compound & space group & case & theory & E_surf [J/m²] \\
\hline
(010)-oriented La2PtAu surface & Amm2, orthorhombic & 3.9 Å slab & optB88-vdW & 1.29 \\